Simulation summary

Crystal, Case, Method, Remark, Result
two-dimensional TiOBr2 monolayer with the NbOI2-type lattice, "concerted switching of the whole cell at fixed lattice vectors, s the path length through all atomic coordinates", r2SCAN+rVV10, not checked against measurements, polar displacement of the metals along the metal-oxygen chain axis at s = 0.06 Å 0.18 Å; polar displacement of the metals along the metal-oxygen chain axis at s = 0.14 Å 0.15 Å; polar displacement of the metals along the metal-oxygen chain axis at s = 0.22 Å 0.09 Å; polar displacement of the metals along the metal-oxygen chain axis at s = 0.33 Å 0.02 Å; polar displacement of the metals along the metal-oxygen chain axis at s = 0.44 Å 0.00 Å
monolayer NbOI2 in the NbOI2-type structure, "at +4% biaxial strain, uniform polarization reversal at fixed lattice, s is the path length over all atoms", r2SCAN+rVV10, not checked against measurements, polar displacement of the metals along the metal-oxygen chain axis at s = 0.06 Å 0.23 Å; polar displacement of the metals along the metal-oxygen chain axis at s = 0.16 Å 0.18 Å; polar displacement of the metals along the metal-oxygen chain axis at s = 0.25 Å 0.12 Å; polar displacement of the metals along the metal-oxygen chain axis at s = 0.38 Å 0.03 Å; polar displacement of the metals along the metal-oxygen chain axis at s = 0.48 Å 0.00 Å